At the r2SCAN level, PtRhFeV (Pmmm) (remark: doubtful) shows a lowest zone-center optical phonon frequency (negative if imaginary) of 114.1 cm-1.
According to r2SCAN, AuIrHf4 (P4/mmm) (+2% uniaxial strain parallel to [001]) has a lowest zone-center optical phonon frequency (negative if imaginary) of 63.06 cm-1.
According to PET-OMat-S (machine-learned potential), InLiAs (P-3m1) has a lowest zone-center optical phonon frequency (negative if imaginary) of 46.22 cm-1.
According to GFN1-xTB (tight binding), ordered AlP0.8Sb0.2 (I-4) has a lowest zone-center optical phonon frequency (negative if imaginary) of 91.39 cm-1.
At the PET-OMat-S (machine-learned potential) level, CuTaHf (P4/mmm) shows a lowest zone-center optical phonon frequency (negative if imaginary) of 65.35 cm-1.
At the r2SCAN level, K4CuP2S8 (P-1) shows a lowest zone-center optical phonon frequency (negative if imaginary) of 44.43 cm-1.
At the r2SCAN level, HfLiRbF6 (P312) shows a lowest zone-center optical phonon frequency (negative if imaginary) of 62.54 cm-1, a mean electronic dielectric constant ε_∞ of 1.927, a mean long-wavelength refractive index of 1.388 and a birefringence n_∥ − n_⊥ relative to the optic axis of -0.016.
At the r2SCAN level, Sc2Te2Se (Cc) (applied [010]–[001] shear of +4.5%) shows a lowest zone-center optical phonon frequency (negative if imaginary) of 59.56 cm-1.
According to MACE-MPA-0+D3(BJ) (machine-learned potential), ordered Cd0.6Mg0.4Se0.4Te0.6 (R3m) has a lowest zone-center optical phonon frequency (negative if imaginary) of 18.46 cm-1.
At the r2SCAN level, CrNiF6 (R-3) shows a lowest zone-center optical phonon frequency (negative if imaginary) of 145.1 cm-1.
At the PET-MAD-S 1.6 (machine-learned potential) level, vanadium aluminum carbide MAX phase (P63/mmc) (-2% uniaxial strain parallel to [11-20]) shows a lowest zone-center optical phonon frequency (negative if imaginary) of 106.0 cm-1.
According to MACE-MPA-0 (machine-learned potential), Ni4CuRh3 (P4/mmm) has a lowest zone-center optical phonon frequency (negative if imaginary) of 72.21 cm-1.
At the LDA level, Ru2SrO6 (P-31m) (-1.5% (0001) biaxial strain) shows a lowest zone-center optical phonon frequency (negative if imaginary) of 103.2 cm-1.
At the r2SCAN level, InCuSr2O3S (P4/nmm) (-0.8% (001) biaxial strain) shows a lowest zone-center optical phonon frequency (negative if imaginary) of 18.74 cm-1.
At the PET-MAD-S 1.6 (machine-learned potential) level, BiBa2 (I4/mmm) shows a lowest zone-center optical phonon frequency (negative if imaginary) of 42.13 cm-1.
At the PBEsol level, NbWSiC3 (P3m1) (+1.6% biaxial strain in the (10-10) plane, other dimensions held) shows a lowest zone-center optical phonon frequency (negative if imaginary) of 83.95 cm-1.
According to PBEsol, barium cuprate (BaCuO2) (Cmcm) has a lowest zone-center optical phonon frequency (negative if imaginary) of 69.05 cm-1.
According to EAM (force field), Ti4CuAl3 (P4/mmm) has a lowest zone-center optical phonon frequency (negative if imaginary) of 54.80 cm-1.
According to SevenNet-l3i5+D3(BJ) (machine-learned potential), zinc metavanadate (ZnV2O6) (Amm2) has a lowest zone-center optical phonon frequency (negative if imaginary) of 43.82 cm-1.
At the r²SCAN+D3(BJ) level, BaSb2As2O11 (R-3m) shows a lowest zone-center optical phonon frequency (negative if imaginary) of -190.6 cm-1, a mean electronic dielectric constant ε_∞ of 3.223 and a mean long-wavelength refractive index of 1.795.
At the PBEsol level, RhAg2RbF6 (R-3) shows a lowest zone-center optical phonon frequency (negative if imaginary) of 57.76 cm-1, a mean electronic dielectric constant ε_∞ of 3.187, a mean long-wavelength refractive index of 1.785 and a birefringence n_∥ − n_⊥ relative to the optic axis of -0.020.
At the PBEsol level, AuKP2 (Cm) shows a lowest zone-center optical phonon frequency (negative if imaginary) of 69.01 cm-1.
At the PET-OMat-S (machine-learned potential) level, SrTlSCl (R3m) shows a lowest zone-center optical phonon frequency (negative if imaginary) of 46.43 cm-1, a directionally averaged lattice thermal conductivity κ_L at room temperature of 1.234 W/(m K), a κ_L (⊥ c, 300 K) of 1.696 W/(m K), a lattice thermal conductivity κ_L along c at room temperature of 0.309 W/(m K) and a direction-averaged lattice contribution to the thermal conductivity at room temperature with every element isotopically pure of 1.237 W/(m K).
At the MACE-MPA-0 (machine-learned potential) level, InAgHf (P63/mmc) shows a lowest zone-center optical phonon frequency (negative if imaginary) of 48.11 cm-1.